With rev-vdW-DF2, we obtain for AlSBr in C2/m a relative energy E_rel (reference: P21/m structure) of -9.80 meV per atom. With rev-vdW-DF2, we obtain for rhombohedral KHCl₂ in R-3m a relative energy E_rel (reference: P21/m structure) of 10.44 meV per atom. Calculations on monoclinic BaBi₂ in C2/m with BLYP yield a relative energy E_rel (reference: P21/m structure) of 49.18 meV per atom. With HSEsol, we obtain for AuAg in R-3m (remark: doubtful: it includes the strain energy of another functional's geometry) a relative energy E_rel (reference: P21/m structure) of 7.45 meV per atom. In experiments on Pu (Im-3m), the Debye temperature is 71 K (ε, neutron powder diffraction). In experiments on Pu (alpha, P21/m), the longitudinal speed of sound is 2.255 km/s (298 K) and the transverse speed of sound is 1.49 km/s (298 K). In experiments on Pu (α, P21/m), the Poisson's ratio is 0.18 (99.88% purity). With PBEsol, we obtain for bcc plutonium (remark: not the ground state) a relative energy E_rel (reference: P21/m structure) of 853.1 meV per atom, a Poisson's ratio from the Hill-averaged bulk and shear moduli of 0.411, an aggregate compressional wave velocity VP of 1.918 km s⁻¹, a vt (polycrystal) of 0.746 km s⁻¹ and a θD from elastic constants of 86.37 K. With rMS-RPBEl, we obtain for tetragonal CaSnS₂ in P4/nmm (started as Pmn21) a relative energy E_rel (reference: P21/m structure) of 0.02 meV per atom. Calculations on cubic VAu in Pm-3m with MS2 (remark: doubtful: it includes the strain energy of another functional's geometry) yield a relative energy E_rel (reference: P21/m structure) of 50.85 meV per atom.